First-principles data

r²SCAN gives Cu4AlS4 (space group I-42m) a Drude plasma frequency of 2.92 eV, an rms electron group velocity at E_F of 3.75 ×10⁵ m/s, a ρ_0 × λ of 22.3 ×10⁻¹⁶ Ω m², a minimum plasma frequency of 2.92 eV, a highest plasma frequency ω_p in any direction of 2.93 eV and a ρλ product along the best axis of 22.2 ×10⁻¹⁶ Ω m².

r²SCAN gives V5W11 (space group P4/mmm) a Drude plasma frequency of 6.56 eV, an rms electron group velocity at E_F of 7.64 ×10⁵ m/s, a ρ_0 × λ of 9.36 ×10⁻¹⁶ Ω m², a minimum plasma frequency of 6.55 eV, a highest plasma frequency ω_p in any direction of 6.60 eV and a ρλ product along the best axis of 9.26 ×10⁻¹⁶ Ω m².

r²SCAN gives Zr2PtIn (space group P4/mmm) a Drude plasma frequency of 4.34 eV, an rms electron group velocity at E_F of 4.68 ×10⁵ m/s, a ρ_0 × λ of 13.2 ×10⁻¹⁶ Ω m², a minimum plasma frequency of 4.17 eV, a highest plasma frequency ω_p in any direction of 4.42 eV and a ρλ product along the best axis of 12.4 ×10⁻¹⁶ Ω m².

r²SCAN predicts that hexagonal Mn5Dy12C15 (space group P-62m) has a Drude plasma frequency of 1.50 eV, an rms electron group velocity at E_F of 1.98 ×10⁵ m/s, a ρ_0 × λ of 47.4 ×10⁻¹⁶ Ω m², a minimum plasma frequency of 1.30 eV, a highest plasma frequency ω_p in any direction of 1.85 eV and a ρλ product along the best axis of 29.6 ×10⁻¹⁶ Ω m².

r²SCAN gives Pd2ZrIn (space group P63/mmc) a Drude plasma frequency of 4.57 eV, an rms electron group velocity at E_F of 4.95 ×10⁵ m/s, a ρ_0 × λ of 12.3 ×10⁻¹⁶ Ω m², a minimum plasma frequency of 4.14 eV, a highest plasma frequency ω_p in any direction of 4.78 eV and a ρλ product along the best axis of 11.6 ×10⁻¹⁶ Ω m².

r²SCAN gives trigonal V10Ge6B (space group P-31m) a Drude plasma frequency of 2.44 eV, an rms electron group velocity at E_F of 2.18 ×10⁵ m/s, a ρ_0 × λ of 19.3 ×10⁻¹⁶ Ω m², a minimum plasma frequency of 2.34 eV, a highest plasma frequency ω_p in any direction of 2.48 eV and a ρλ product along the best axis of 18.3 ×10⁻¹⁶ Ω m².

r²SCAN predicts that tetragonal W4NbTa4 (space group I4/mmm) has a Drude plasma frequency of 6.43 eV, an rms electron group velocity at E_F of 5.62 ×10⁵ m/s, a ρ_0 × λ of 7.45 ×10⁻¹⁶ Ω m², a minimum plasma frequency of 5.96 eV, a highest plasma frequency ω_p in any direction of 7.29 eV and a ρλ product along the best axis of 5.78 ×10⁻¹⁶ Ω m².

r2SCAN+rVV10 gives tetragonal La2CaSb2 (space group P4/mbm) a Drude plasma frequency of 1.50 eV, an rms electron group velocity at E_F of 3.10 ×10⁵ m/s, a ρ_0 × λ of 72.1 ×10⁻¹⁶ Ω m², a minimum plasma frequency of 1.28 eV, a highest plasma frequency ω_p in any direction of 1.60 eV and a ρλ product along the best axis of 62.3 ×10⁻¹⁶ Ω m².